DFT results

compound & space group & system & functional & remark & ω_max(Γ) [cm-1] \\
\hline
Sr4GeS5 & I4 & - & optB88-vdW & without LO-TO splitting & 236 \\
PtCo2Mn & P4/mmm, #123 & - & SevenNet-l3i5 (machine-learned potential) & without LO-TO splitting & 232 \\
YTeH & P63/mmc & - & WC & without LO-TO splitting & 956 \\
VZr2B4 & Immm, #71 & +2.4% biaxial strain in the (001) plane, other dimensions held & r²SCAN & without LO-TO splitting & 847 \\
hexagonal close-packed Al & - & -0.8% uniaxial strain along [0001] & LDA & without LO-TO splitting & 327 \\
ThCs2Br5I & I4mm, #107 & +0.8% uniaxial strain along [100] & HSE06 & without LO-TO splitting & 186 \\
GaInCu2O4 & P2/m, #10 & - & PBEsol & without LO-TO splitting & 678 \\
ReVP2 & P-3m1, #164 & - & PBEsol & without LO-TO splitting & 454 \\
SrRuNiSi2 & I-4m2 & - & PET-OMat-S (machine-learned potential) & without LO-TO splitting & 389 \\
TiHfSe2Te2 & P2/m, #10 & +2% uniaxial strain along [010] & HSE06+D3(BJ) & without LO-TO splitting & 269 \\
Nb3Ti3C4N2 & P4mm, #99 & - & PBEsol & without LO-TO splitting & 681 \\
NiCu4 & I4/m & on the lattice of TiCu4 & PBEsol & without LO-TO splitting & 202 \\
Hg2Cd2SeS2Te & Pm, #6 & -1% uniaxial strain along [010] & SevenNet-l3i5 (machine-learned potential) & without LO-TO splitting & 242 \\
MgGeN2 & P63/mmc, #194 & - & HSE06 & without LO-TO splitting & 1055 \\
Cd2CsBO3BrCl & R3, #146 & - & HSE06 & without LO-TO splitting & 1251 \\
MnCr2Ta & F-43m, #216 & - & optB88-vdW & without LO-TO splitting & 273 \\